RPBE predicts that an isolated silver adatom on a two-layer pseudomorphic silver film on the (110) surface of tungsten (remark: not checked against measurements; a lower route may have been missed; the added element's arrangement is assumed) has a barrier for exchange with a surface atom of 0.523 eV.